tetragonal LiGa2Ge (P4/mmm) by DFT (PBEsol) => lowest zone-centre optic mode frequency (negative when imaginary) 78.88 cm^-1